DFT results

Formula, Space group, Case, Method, Energy relative to the unstrained structure [meV/atom], "Average in-plane normal stress (+ tensile, − compressive) [GPa]"
GaP (gallium phosphide), "R3̄m, No. 166", "+1% biaxial strain parallel to (112̄0), zero out-of-plane strain", GFN1-xTB (tight binding), 2.303, 1.518